At the LAK on r2SCAN geometries level, an O atom (bonded to 2 In and 2 Zn; 2.70 Å from the defect) at interstitial H (charge +1; as a hydroxyl; nearest metals In at 2.6 Å, In at 2.6 Å, Ga at 2.8 Å, Zn at 3.1 Å and In at 3.1 Å) in a-InGaZnO4 (low density, 5.53 g/cc) (remark: such values missed their lab check; a learned potential made the glass; includes a lasting rearrangement of the glass) shows a ¹⁷O NMR quadrupolar coupling parameter C_Q of 2.34 MHz.